Calculated properties

## ordered Cd$_{0.5}$Zn$_{0.5}$As$_2$ (space group F222, #22), temperature: 900, bands: hse06, carriers: holes, doping: 19
perturbation theory (r²SCAN) results
AMSET input high-frequency relative permittivity: 13.4

## B$_4$CN$_2$ (space group I4$_1$/amd, #141)
PBEsol results
atomic volume: 6 Å^3/atom

## ordered CsHg$_{0.75}$Zn$_{0.25}$GaTe$_3$ (space group C2/c, #15)
r2SCAN results
K$_0$: 22 GPa

## Sr$_7$Zr$_4$Nb$_4$O$_{24}$ (space group R3, #146)
PBEsol results
ρλ figure of merit: 33.0 10⁻¹⁶ Ω m²
ρλ along the best axis: 32.1 10⁻¹⁶ Ω m²
resistivity–mean free path product along the least favorable axis: 33.5 10⁻¹⁶ Ω m²
transport spin polarization (negative if minority spins dominate): 0.00 %

## ordered In$_{0.2}$Al$_{0.8}$As(312) surface (space group I-4, #82)
r²SCAN+rVV10 results
surface formation energy: 0.9 J/m2

## LiAgTe$_6$(011) surface (space group P1, #1)
r²SCAN+rVV10 results
surface formation energy: 0.3 J/m2

## KNbO2F2 (space group Pbcm)
r²SCANh results
ε$_{inf}$: 3.03
min. optical phonon freq. (Γ point): 26 cm⁻¹
ω$_{max}$(Γ) with LO–TO splitting: 916 cm⁻¹

## CsSrAsSe$_4$ (space group P2$_1$, #4)
r²SCAN+rVV10 results
ρ: 4.42 g/cm³
decomposition energy ΔE$_d$ (compound minus competing phases): -5 meV per atom
cohesive energy: 3.50 eV atom⁻¹

## LaAlN$_2$ (space group Pbca, #61)
HSE06 results
computed bandgap: 3.1 eV

## Ti2CO (space group R-3m)
r2SCAN results
modulus of rigidity: 147 GPa
elastic modulus: 366 GPa

## NiPd$_2$Sn$_4$ (space group R-3m, #166)
the Boltzmann equation for a metal (on r²SCAN's electron-phonon coupling, with PBEsol's spin-orbit correction) results
r2SCAN electron mean free path at 300 K, including any spin-orbit correction: 12.4 nm
intrinsic (phonon-limited) resistivity ρ$_e$-ph at T = 300 K (r²SCAN plus SOC correction, if any): 9.93 μΩ-cm
line resistivity at 8 nm linewidth and 300 K (square cross-section, r2SCAN with any spin-orbit coupling correction): 18.5 μΩ-cm
τ$_{Drude}$ (300 K, r2SCAN, SOC-corrected where applicable): 12.4 fs
ρ$_{max}$/ρ$_{min}$ over crystal directions: 2.64
electron-phonon resistivity at 300 K along the direction of highest conductivity: 7.87 μΩ-cm

## ordered In$_{0.5}$Al$_{0.5}$O (space group Pna2$_1$, #33)
r2SCAN results
atomic volume: 14 Å^3/atom

## wurtzite MgTe (space group P6$_3$mc, #186), temperature: 300
Boltzmann equation in r²SCAN+rVV10 results
κ$_l$,avg (300 K, phonon BTE, r2SCAN): 13.40 W m⁻¹ K⁻¹
κ$_{lat}$ along the lowest-conductivity axis (T = 300 K, r2SCAN+rVV10): 12.5 W m⁻¹ K⁻¹
lattice thermal conductivity anisotropy ratio κ$_{max}$/κ$_{min}$ at 300 K (BTE, r2SCAN): 1.20
average relative linewidth ⟨Γ/ω⟩ at 300 K from the r2SCAN phonon Boltzmann equation: 0.92 %
proportion of κ$_L$ due to wave-like phonon tunnelling at 300 K (Boltzmann equation, r2SCAN): 0.24 %

## ScGaO$_3$ (space group P6$_3$cm, #185)
r2SCAN results
lattice contribution to the thermal conductivity at 300 K, maximized over direction (Boltzmann equation, r2SCAN functional): 13.27 W m⁻¹ K⁻¹

## Ca$_6$Sn$_2$NCl (space group Fm-3m, #225)
r2SCAN results
enthalpy of formation: -1.2 eV atom⁻¹

## AgCuO2 (space group C2/m)
r²SCAN+U results
total magnetic moment per atom: 0.0 μB per atom

## Cs$_2$YBi (space group Cmcm, #63)
r2SCAN results
root mean square Fermi velocity: 3.64 10⁵ m/s
ω$_p$,a: 2.60 eV
unscreened plasma frequency along b: 0.70 eV
c-axis plasma frequency: 2.81 eV

## Ga4In2Er (space group Cmmm, No. 65)
r2SCAN results
atomic volume: 21 Å^3/atom

## Ni$_3$Ge(112) surface (space group I4/mmm, #139), spin polarisation off
r2SCAN results
work function φ: 4.9 eV

## CsBe2SbF8 (space group P-3), (10-10) surface
r²SCAN+rVV10 results
ionization potential (IP): 7.9 eV

## Pd2GeP2Se (space group P-1)
HSE06 results
computed bandgap: 0.4 eV

## LaTe$_2$S (space group Cmcm, #63)
r²SCAN+rVV10 results
min. optical phonon freq. (Γ point): 34 cm⁻¹
highest Γ-point phonon frequency without LO–TO splitting: 253 cm⁻¹

## Bi2Ti2O7 (space group P212121)
Boltzmann equation in the hybrid HSE06 results
fraction of the lattice thermal conductivity due to wave-like tunneling at 300 K with the HSE06 hybrid functional: 70 %
ratio of κ$_L$ along the most conductive direction to that along the least conductive at 300 K (Boltzmann transport, HSE06): 1.14
κ$_L$ along the lowest-κ direction at 300 K (HSE06, BTE): 1.29 W m⁻¹ K⁻¹
average frequency-normalised phonon broadening at 300 K at the HSE06 level: 7.0 %
average lattice thermal conductivity at 300 K from the Boltzmann transport equation (HSE06): 1.40 W m⁻¹ K⁻¹

## Fe$_6$SiB$_2$ (space group Immm, #71)
r2SCAN results
maximum local moment m$_{max}$: 2.53 μ_B
magnetic polarization J: 1.76 T
Fermi-level spin polarization magnitude: 39 %
lowest energy among non-FM spin configurations, referenced to FM: 95 meV per magnetic atom

## RbSnBi (space group C222$_1$, #20)
r²SCANh results
total magnetic moment per atom: 0.0 μB per atom

## KAl$_3$SnP$_4$(11-20) surface (space group P3m1, #156)
r²SCAN+rVV10 results
surface formation energy: 0.9 J/m2

## Ra2SrMoO6 (space group C2/m)
r²SCAN+U results
ρ: 7.44 g/cm³
decomposition energy ΔE$_d$ (compound minus competing phases): -60 meV per atom

## PHF$_4$ (space group P2$_1$/c, #14)
BSE on r²SCAN results
linear dichroism in P K-edge XAS: 1.17 Mb
BSE core-exciton binding energy of the first P K-edge peak: 6.5 eV

## Nb$_2$NiSe$_6$ (space group P-3m1, #164)
vdW-DF-cx results
total magnetic moment per atom: 0.0 μB per atom

## Ni$_2$InO$_4$ (space group Fd-3m, #227)
r2SCAN results
maximum local moment m$_{max}$: 1.32 μ_B
magnetic polarization J: 0.46 T
Fermi-level spin polarization magnitude: 100 %
lowest energy among non-FM spin configurations, referenced to FM: 10 meV per magnetic atom

## Ta$_3$BC$_2$ (space group Cmcm, #63)
r²SCAN, from the Fermi surface results
mean plasma frequency: 4.47 eV

## RbCo4Te4 (space group C2/m)
r2SCAN results
atomic volume: 26 Å^3/atom